Computed values

ZrSSe (R3m, No. 160)
functional: PET-OMat-S (machine-learned potential)
volume: 25.3 Å³/atom